{"formula": "AlB4P4Sb", "sg": "Imm2", "xc": "MACE-MPA-0 (machine-learned potential)", "lowest Γ-point phonon frequency excluding acoustic modes (imaginary reported as negative) [cm-1]": 85.64}
{"formula": "famatinite (Cu3SbS4)", "xc": "HSE06", "remark": "doubtful", "calculated minimum direct band gap [eV]": 0.471, "experimental value": "band gap 0.74 eV (famatinite, 298 K)"}